Calculated properties

Crystal & Symmetry & System & Functional & Remark & Result \\
\hline
GaSe2 & P1 & - & r2SCAN & - & θ_D^el 201.8 K \\
Sn2Ba3O7 & Cmmm & biaxially strained by -2.4% in the (100) plane & rigid-ion Morse (force field) & doubtful: it relaxed to a cell whose proportions differ from the given one's by over 8% & E_strained − E_unstrained 10.64 meV/atom; average in-plane stress (σ_xx + σ_yy)/2 (tensile > 0) -5.069 GPa \\
LN-type zinc metatitanate & - & - & CAM-B3LYP & - & volume 10.3 A^3/atom \\
TaCo2ScO6 & R3 & - & PET-OMat-S (machine-learned potential) & without LO-TO splitting & highest-frequency Γ mode without LO–TO splitting 745 1/cm \\
Hf3Ir & Pm-3n & - & PBEsol & - & lowest q = 0 optical phonon frequency ν_opt (minus sign if imaginary) 55.00 1/cm \\
ordered MnSi0.5Ge0.5 & P2_1 & - & SevenNet-0 (machine-learned potential) & - & bulk modulus 127 GPa \\
W3NbS7Se & P3m1 & - & r²SCAN+rVV10 & doubtful: it includes the strain energy of another functional's geometry & ΔH_f -0.99 eV atom⁻¹ \\
OsSbP & Pmn2_1 & - & r2SCAN & - & bulk modulus 174 GPa \\
Mo2TiS8 & C2/m & - & rev-vdW-DF2 & - & ΔH_f -0.60 eV atom⁻¹ \\
Cr2FeNaO8 & C2/m & - & HSE06 & - & largest atomic spin magnetic moment 4.225 μB \\
BeMg2Se2Te & P3m1 & - & SCAN0 & - & volume 24.7 A^3/atom \\
AlRu4Hf3 & R-3m & - & PBEsol & - & ΔH_f -0.75 eV atom⁻¹ \\